When TaWPd2 (P4mm) is calculated with r2SCAN+SOC, the near-Fermi-level density of states (DOS, window half-width ≈ 0.2 eV) is 0.993 states/eV per atom and the average band velocity magnitude at EF is 2.606 10⁵ m/s.